Simulation summary

r2SCAN shifted to the HSE06 gap predicts that CaTiS3O12 in R3c, no. 161 has a long-wavelength index of refraction of 1.69, a high-frequency dielectric constant of 2.86, an optical constant n at 589 nm of 1.74, a birefringence Δn at long wavelengths of 0.006, a Δn at 589 nm of 0.007 and a reciprocal dispersive power of 21. DFT-r2SCAN gives InNb4C3 in P63/mmc, no. 194 a number of 2p electrons per carbon atom in filled states of 3.2 and a band center ε_2p − E_F of occupied C states of -4.70 eV. DFT-HSE06 predicts that CuB2F8 in C2/m, no. 12 has a calculated band gap of 4.9 eV. r2SCAN shifted to the HSE06 gap gives SrSnS3 in Pnma a refractive index at 589 nm for light polarized along a of 3.22, an index of refraction for b-polarized light (589 nm) of 3.00 and a refractive index for 589 nm light polarised parallel to the c-axis of 2.77.